DFT results

| compound | space group | theory | result |
|---|---|---|---|
| HfCoGa | P-62m, hexagonal | r²SCAN | vibrational free energy at 50 K 30 meV atom⁻¹; vibrational free energy at 100 K 27 meV atom⁻¹; vibrational free energy at 200 K 8 meV atom⁻¹; vibrational free energy at 298 K -21 meV atom⁻¹; vibrational free energy at 600 K -154 meV atom⁻¹; vibrational free energy at 1000 K -390 meV atom⁻¹ |
| LaAg2BiO2S2 | P4mm, tetragonal | r²SCAN | powder SHG coefficient 51.5 pm/V; maximum SHG coefficient d for parallel pump and harmonic polarizations 60.0 pm/V; Miller's delta 0.162 pm/V |